DFT results

Task: estimate the HSE06 hybrid DFT result for an adatom of Ni on free-standing monolayer WSe2 (2H) under 4% biaxial tension (remark: the same atoms are lower as another defect; a hybrid suits the metal reservoir poorly; not checked against measurements).
Answer: formation energy for charge state q = 0, with μ_Ni from face-centered cubic Ni 1.83 eV

Task: estimate the HSE06 hybrid DFT result for the Te_S–V_S complex with the vacancy across the layer in free-standing monolayer 2H-MoS<sub>2</sub> (remark: not checked against measurements).
Answer: formation energy of the neutral defect relative to solid Te and α-S 4.13 eV

Q: What does r2SCAN+rVV10 give for a vacancy of Mo beside O on Te's site in free-standing monolayer 2H-MoTe2 (remark: not checked against measurements)?
A: The formation energy when neutral (from O2 gas, bcc Mo and solid Te) is 1.72 eV.

Q: What does HSE06 hybrid DFT give for silicon atom replacing selenium in a free-standing GaSe monolayer (remark: not checked against measurements)?
A: The formation energy when neutral (from diamond-structure Si and solid Se) is 2.96 eV.

Task: estimate the HSE06 hybrid DFT result for Pb_Sn point defect in suspended monolayer 1T-SnSe<sub>2</sub> (remark: a lower bound, as the guest's own compounds aren't counted; not checked against measurements).
Answer: E^f(q = 0) at the Sn-rich limit, Pb chemical potential set by bulk fcc Pb 1.15 eV and E^f(q = 0) at the Se-rich limit, Pb chemical potential set by bulk fcc Pb -0.07 eV

Q: What does HSE06 hybrid DFT give for the F_S–V_S complex with the vacancy across the layer in free-standing monolayer 2H-WS<sub>2</sub> (remark: the same atoms are lower as another defect; not checked against measurements)?
A: The neutral formation energy from F<sub>2</sub> gas and α-S is 2.97 eV.

Q: What does rev-vdW-DF2 give for Co_Hf point defect in suspended monolayer 1T-HfSe<sub>2</sub> (remark: depends on the cell's size; a carrier spreads over the cell; not checked against measurements)?
A: The formation energy when neutral (from hcp Co and hcp Hf) is 4.10 eV.

Q: What does HSE06 hybrid DFT give for tantalum substituted on the Hf sublattice and paired with a neighbouring S vacancy in free-standing 1T-HfS<sub>2</sub> monolayer (remark: depends on the cell's size; not checked against measurements)?
A: The formation energy when neutral (from bcc Ta, hcp Hf and α-S) is 5.89 eV.